Calculated properties

Hg2Cd2ZnTe5 (I-4m2), neutral Hg vacancy, Hg-rich
functional: r2SCAN+rVV10
unrelaxed formation energy: 2.00 eV
change of net moment: 0.0 μB

hafnia (HfO₂) (Pca2₁), zirconium replacing hafnium paired with scandium replacing hafnium
functional: r²SCAN
transition level above valence band (+1/0): -0.16 eV
transition level above valence band (0/-1): 0.07 eV

tungsten semicarbide (W₂C) (P-31m), isolated Au solute atom
functional: r²SCAN
remark: it replaces W
heat of solution at saturation: 2.61 eV
change of volume: 4.1 Å³ per solute atom

Al₃GaSb₄ (P-43m), antimony vacancy
functional: HSE
transition level above valence band (+3/+1): 0.08 eV
transition level below conduction band (+3/+1): 1.05 eV
transition level above valence band (+1/-1): 0.66 eV
transition level below conduction band (+1/-1): 0.47 eV

CaCdSn2Se4 (P2/m), N on Se's site, site 2m at 0.26 0 0.76
functional: HSE
transition level above valence band (0/-1): 0.00 eV
transition level below conduction band (0/-1): 0.27 eV

gallium sesquisulfide (Ga₂S₃) (Imm2), gallium self-interstitial
functional: r2SCAN with HSE06 band edges
zero phonon line (electron capture at charge +3): 1.36 eV
relaxation energy (electron capture at charge +3): 0.45 eV
mean phonon energy (electron capture at charge +3): 23 meV
lower bound on the Huang Rhys factor (electron capture at charge +3): 19.0
classical barrier to nonradiative capture (electron capture at charge +3): 0.47 eV
emission peak if radiative (electron capture at charge +3): 0.91 eV

FeRh₂Se₄(2 0 -1) surface (C2/m), outermost layer Se, subsurface Rh, Se and Fe
functional: r²SCAN
work function: 5.04 eV

CdHgO₂ (R-3m), mercury-on-cadmium antisite
functional: r2SCAN with HSE06 band edges
unpaired electrons (charge +1): 1
unpaired electrons (charge 0): 0.00

alpha-Al2O3 (R-3c), Y on Al's site next to interstitial O
functional: r²SCAN
remark: Y_Al–O_i(-2) is lower with its parts further apart
transition level above valence band (0/-2): 3.30 eV

NbSe₁.₅S₁.₅ (P2₁/m), randomly mixed alloy
functional: r2SCAN+rVV10
formation energy: -0.88 eV per atom

B₁₀O₂₁Pb₆ (P-1), lead self-interstitial
functional: r2SCAN with HSE06 band edges
transition level above valence band (-1/-2): 3.46 eV
transition level below conduction band (-1/-2): 0.90 eV

perovskite LaO₃Tm, lanthanum-on-thulium antisite
functional: r2SCAN with HSE06 band edges
remark: further charges may be stable
unpaired electrons outside 4f shells (charge 0): 0.00
unpaired electrons outside 4f shells (charge -1): 1
unpaired electrons outside 4f shells (charge -3): 1